Cr3Si-type Mo$_3$Si, W on the Si site, 1 of 8 replaced by r2SCAN+D3(BJ)-ATM+SOC => ΔE$_{sub}$ 2.53 eV
Al3MnY3Si2(10-10) (space group P-62m, No. 189), 11.8 Å slab by GGA-PBEsol (remark: not the ground state) => average nearest-neighbor distance ⟨d$_{NN}$⟩ 2.688 Å, separation of the film's two opposite outermost atomic planes 10.67 Å, minimum atomic pair distance r$_{min}$ 2.600 Å
Cu$_3$AgCa$_2$P$_4$ (space group #115) by r²SCAN => reflectance at 589 nm 28.12 %, refractive index at 589 nm 2.752, refractive index at 193 nm 1.574, imaginary refractive index (193 nm) 1.897
Ni$_3$SrGe$_2$ (space group #194) by SevenNet-0 (machine-learned potential) => enthalpy of formation -0.47 eV per atom